Computed values

hexavanadium tridecaoxide (space group P-1); HSE06 hybrid DFT; elastic modulus E at the HSE06 level: 190 GPa; modulus of rigidity from HSE06: 73 GPa; incompressibility: 162.4 GPa
KCrV2O7 (space group P2/c); HSE06 hybrid DFT; elastic modulus E at the HSE06 level: 98 GPa; modulus of rigidity from HSE06: 39 GPa; incompressibility: 67.7 GPa
Ni4TiGeO8 (space group R3m); HSE06 hybrid DFT; elastic modulus E at the HSE06 level: 160 GPa; G: 59.1 GPa; incompressibility: 179 GPa; minimum shear modulus: 46.8 GPa
GeSi7 (space group P-43m); HSE06 hybrid DFT; elastic modulus E at the HSE06 level: 164 GPa; G: 67.5 GPa; HSE06 bulk modulus: 95 GPa; polycrystalline Poisson's ratio: 0.212